Calculated properties

Within DFT (PBE), NiPdSi2 in P21/m is found to have a shortest interatomic contact of 2.293 Å.

Within rSCAN, zinc-blende AlAs (110) (10.1 Å film) is found to have a computed minimum direct energy gap of 1.592 eV. In the lab, bulk AlAs (F-43m) shows a smallest direct gap of 3.13 eV (Γ point).

Within SevenNet-l3i5+D3(BJ) (machine-learned potential), substitutional Zn on the Li site (Zn_Li) in BiCl6Li in R-3 (1 in 4) is found to have a substitution energy of 0.25 eV.

Within DFT (PBE), Nb substituting for Ta in CrTaO4 in Cmmm (1 in 4) is found to have a cell spin magnetic moment of 12 Bohr magnetons and a largest local magnetic moment (spin contribution) of 2.772 Bohr magnetons.

Within r2SCAN+rVV10, C4HfZr3 in I4/mmm is found to have a N(E) within ~0.4 eV of EF of 0.135 states/eV per atom.

Within DFT-LDA, an ultrathin sheet of Br2CoCrS2 in Pmm2 (2 layers) (remark: doubtful) is found to have a workfunction of 5.96 eV.

GaInPSb (11-20) in P3m1 (8.4 Å film) was studied in DFT (PBEsol), where its mean nearest-neighbour (NN) spacing equals 2.454 Å, its film thickness measured between the outermost atomic centers equals 7.104 Å and its shortest interatomic contact equals 2.298 Å.

Cu3InY4 in Im-3m was studied in WC, where its N(E) within ~0.4 eV of EF equals 0.863 states/eV per atom.